With r2SCAN+rVV10, we obtain for one adsorbed Ga atom on an Cu(111) substrate (remark: this method missed its lab check on barriers) a lowest hopping diffusion barrier of 0.054 eV.
Calculations on a single carbon adatom on a bare GaAs(110) surface with HSE06//r2SCAN+rVV10 (remark: the same calculation in r2SCAN+rVV10 missed its lab check on barriers; the adatom is metastable, as it's lower once it enters or rearranges the surface; it may sink or react before it hops; assumes that the spin changes freely along the path) yield a lowest hopping diffusion barrier of 1.053 eV and a hopping barrier in the direction with the second-lowest diffusion barrier of 2.163 eV.
With PBEsol, we obtain for one adsorbed Sn atom on an W(211) substrate (remark: the same calculation in r2SCAN+rVV10 missed its lab check on barriers) a lowest hopping diffusion barrier of 0.352 eV and a hopping barrier in the direction with the second-lowest diffusion barrier of 1.574 eV.
With PBEsol, we obtain for the Ru monomer on a monolayer of Cu strained pseudomorphically to Pt(111) (remark: not checked against measurements; the adatom is metastable, as it's lower once it enters or rearranges the surface; it's partly embedded in the top layer; functionals disagree on its spin; the added element's arrangement is assumed) a lowest hopping diffusion barrier of 0.438 eV and an exchange diffusion barrier with a surface atom of 0.004 eV.
With r2SCAN+rVV10, we obtain for a single Y adatom on bare TiN(111), ending in Ti (remark: this method missed its lab check on barriers; the program warned about an electronic state; the slab's magnetism may be an artefact) a lowest hopping diffusion barrier of 0.076 eV.
Calculations on Al/1T-HfS$_{2}$ monolayer (single adatom) with r2SCAN+rVV10 (remark: this method missed its lab check on barriers; may depend on the cell and k-mesh) yield a lowest hopping diffusion barrier of 0.162 eV.
With RPBE, we obtain for a single Ir adatom on Au(100) (remark: the same calculation in r2SCAN+rVV10 missed its lab check on barriers; the adatom is metastable, as it's lower once it enters or rearranges the surface; functionals disagree on its spin) a lowest hopping diffusion barrier of 1.399 eV and an exchange diffusion barrier with a surface atom of 0.064 eV.
Calculations on a single iridium adatom on a bare InP(110) surface with HSE06//r2SCAN+rVV10 (remark: the same calculation in r2SCAN+rVV10 missed its lab check on barriers; the adatom is metastable, as it's lower once it enters or rearranges the surface; it may sink or react before it hops; it lies within the top layers, so is no ordinary adatom; probably depends on the cell's size) yield a lowest hopping diffusion barrier of 0.464 eV.